First-principles data

* Ti2TaMoC4 [P2/m, No. 10]: r²SCAN α²F-weighted log-average phonon energy from r2SCAN 23.1 meV, defect-free London length λL with the r2SCAN functional 56 nm, clean-limit coherence length (r2SCAN) 43 nm, superconducting gap variation over the Fermi surface (r2SCAN) 102 %, r2SCAN product λ⟨ω²⟩ of EPC constant and mean square phonon frequency 1206 meV², defect-free depairing current density jdp 75 MA/cm²
* MgMo2N3 [P63/mmc, No. 194]: r²SCAN α²F-weighted log-average phonon energy from r2SCAN 38.5 meV, defect-free London length λL with the r2SCAN functional 64 nm, clean-limit coherence length (r2SCAN) 761 nm, r2SCAN product λ⟨ω²⟩ of EPC constant and mean square phonon frequency 822 meV²
* SrGaSn [P3m1, No. 156]: r²SCAN α²F-weighted log-average phonon energy from r2SCAN 7.1 meV, defect-free London length λL with the r2SCAN functional 76 nm, clean-limit coherence length (r2SCAN) 94 nm, superconducting gap variation over the Fermi surface (r2SCAN) 57 %, r2SCAN product λ⟨ω²⟩ of EPC constant and mean square phonon frequency 75 meV²
* BaLa2Sc2Ru2As2O5 [I4/mmm, No. 139]: r²SCAN α²F-weighted log-average phonon energy from r2SCAN 11.7 meV, defect-free London length λL with the r2SCAN functional 128 nm, clean-limit coherence length (r2SCAN) 56 nm, superconducting gap variation over the Fermi surface (r2SCAN) 15 %, r2SCAN product λ⟨ω²⟩ of EPC constant and mean square phonon frequency 252 meV²